crystal, space group, functional, spin polarisation near the Fermi level [%], shear modulus (Hill average) [GPa], elastic constant C11 [GPa], elastic constant C12 [GPa], elastic constant C13 [GPa], elastic constant C33 [GPa]
TaMoCo4, P-3m1, DFT-r2SCAN, -24.79, 78.58, 341.0, 174.9, 143.6, 308.9